Calculated properties

formula & symmetry & case & theory & remark & enthalpy of formation [eV per atom] \\
\hline
BaSrPt & P3m1, trigonal & - & r²SCAN+D3(BJ) & - & -0.64 \\
LaRh$_2$P$_2$ & P4/nmm, tetragonal & - & r2SCAN & - & -1.23 \\
GeSbTe$_3$ & P2$_1$/m, monoclinic & 2D slab, 1-layer slab & rVV10 & - & 0.02 \\
Zr2PtGe2 & C2/m & - & vdW-DF-cx & doubtful: it includes the strain energy of another functional's geometry & -0.90 \\
RhNi$_2$Te$_6$ & P$\bar{3}$1m, trigonal & - & PBEsol & - & -0.32 \\
LaYS$_2$ & R$\bar{3}$m, rhombohedral & - & HSE06 & doubtful: it includes the strain energy of another functional's geometry & -2.29 \\
Ca$_5$Mg$_4$Y & P4/mmm, tetragonal & - & PBEsol & - & -0.03 \\
SnGeSe$_2$S & P2$_1$, monoclinic & - & rev-vdW-DF2 & - & -0.38 \\